Simulation summary

low-cristobalite SiO$_{2}$ (101) facet terminated by single silanols at 4.9/nm², C atom (in C12H29O4Zr; bonded to H, O and 2 C; C-O 1.46 Å, C-C 1.51 Å) of reacted Zr(OiPr)4 (turned into C12H29O4Zr (with H from the slab, on O)), surface concentration Γ = 0.61 nm⁻² by r²SCAN ΔSCF on r²SCAN+rVV10 geometries (remark: not checked against measurements; other products may be lower) -> core-level C 1s binding-energy shift (relative to C bonded to H, O and 2 C in gaseous Zr(OiPr)4) 0.27 eV, initial-state part of the C 1s shift (relative to C bonded to H, O and 2 C in gaseous Zr(OiPr)4) 0.82 eV, final-state (screening) part of the C 1s shift (relative to C bonded to H, O and 2 C in gaseous Zr(OiPr)4) -0.55 eV